I41/amd TiO2 (anatase) as a freestanding (112) slab 6 cation layers thick, NH3 adsorbed on both faces, 1 per 29 Å² on each | one-shot HSE06 on r2SCAN+rVV10 orbitals and geometries (remark: not checked against measurements; sensitive to the arrangement of H; one-shot gaps come out too wide in this compound; the k-mesh can miss a band edge) | depth of the bulk conduction band minimum below the mean vacuum level of the two faces: 2.91 eV
bixbyite In2O3 [Ia-3], Na-for-In substitution, Wyckoff position 24d, 6 O neighbors, mean distance 2.19 Å, chemical potentials referenced to the elemental phases (Δμ_i = 0) | r2SCAN with HSE06 band edges (remark: not checked against measurements) | E_form (E_F at midgap): 4.25 eV | favored charge state for the Fermi level at the gap center: 0.00 e
C11b WSi2(110)/C11b WSi2(110) contact with 7 atomic layers of Ti-terminated B1 TiN(111) inserted at the interface, written from the bottom layer up, lattice-matched with 3:7:3 surface cells, strains up to 1%, close-packed rows misoriented by 19° at the lower interface and 19° at the upper | RPBE (remark: the same calculation in r2SCAN missed its lab check; an idealized interface) | W_ad between TiN and the overlying WSi2: 3.98 J m⁻²
pristine Co(0001), reaction MoCl5 → MoCl4* + Cl* at a full inhibitor layer of (dimethylamino)trimethylsilane (bound by SiMe3(NMe2) → SiC5H14N* + ½ H2; 2.0 per nm²), 1.47 nm² supercell | r2SCAN+rVV10 (remark: an unconfirmed saddle; the inhibitors move aside, over an unknown barrier) | transition-state Mo–Cl distance (reacting atoms): 3.41 Å | transition-state Mo–Co distance (reacting atoms): 2.79 Å | transition-state Cl–Co distance (reacting atoms): 2.31 Å